DFT results

r²SCAN+rVV10 on r²SCAN geometries gives one impact of a neutral 5 eV Cl atom on rearranged form of amorphous SiO2 with F (incident along the normal, on a line that passes 0.56 Å from F 1.4 Å below the top and 0.92 Å from Si 2.3 Å below the top, slab at 0 K, at the moment of the greatest force on the projectile) (remark: not checked against measurements; one trajectory, not a mean; a learned potential made the glass) an E<sub>pot</sub> − E<sub>pot</sub>(slab at rest, projectile at ∞) of 2.01 eV.